DFT results

[HSE06] SnS, 2D sheet (remark: doubtful: the k-points may have missed a band edge, or a crossing of bands): electron affinity = 2.8 eV
[HSE06@PBE] SiPS3, 2D sheet: electron affinity = 3.7 eV
[HSEsol] CdF2, 2D sheet, uniaxial strain of +1.6% parallel to the shortest primitive vector: electron affinity = 4.6 eV
[r2SCAN+rVV10] Sn3V2O8, 2D sheet, biaxially strained in plane by +2.4%: electron affinity = 3.5 eV
[r2SCAN] GeTe, 2D sheet: electron affinity = 3.4 eV
[PBE] Bi2S3, sheet: electron affinity = 5.4 eV
[PBEsol] Sn2S3Se, sheet (remark: doubtful): electron affinity = 5.2 eV
[r2SCAN+D3(BJ)] Sb2SeTe2, 2D sheet, biaxially strained in plane by +2.4% (remark: doubtful): electron affinity = 4.4 eV
[LDA] InSe, 2D sheet: electron affinity = 4.9 eV
[RPBE] ordered WSe1.5Te0.5, 2D sheet, biaxially strained in plane by +0.8% (remark: doubtful): electron affinity = 3.3 eV
[r2SCAN] HfSeTe, 2D sheet: electron affinity = 4.7 eV
[MS2] TiMo3S6Se2, 2D sheet (remark: doubtful): electron affinity = 5.9 eV
[MS2] ordered PbSe0.5Te0.5, 2D sheet: electron affinity = 3.5 eV
[PBEsol] MoCl3, 2D sheet, biaxially strained in plane by +3.6%: electron affinity = 4.9 eV
[HSE06] WSSe, 2D sheet (remark: doubtful): electron affinity = 3.9 eV
[LDA] Sb2Te3, sheet, +4% uniaxial strain in its plane, at right angles to a shortest lattice vector, other dimensions held: electron affinity = 4.4 eV
[r2SCAN] GaTe, sheet: electron affinity = 3.5 eV
[PBEsol] CdCl2, 2D sheet: electron affinity = 3.9 eV
[PBE+SOC] TiSSe, 2D sheet, at the lattice parameters of SnSSe (remark: doubtful): electron affinity = 5.3 eV
[PBEsol] HfSe2, 2D sheet, biaxially strained in plane by -0.8%: electron affinity = 5.0 eV
[HSE03] Bi2Sc2SeTe5, 2D sheet (remark: doubtful): electron affinity = 3.4 eV
[HSE06@PBE] SnO, 2D sheet, +3% uniaxial strain along the shortest lattice vector, other dimensions fixed: electron affinity = 2.1 eV
[LDA] Bi3SbTe6, sheet, +0.5% biaxial strain in its plane: electron affinity = 4.5 eV
[PBE] WCrO6, 2D sheet, at the lattice parameters of WMoO6 (remark: doubtful): electron affinity = 8.2 eV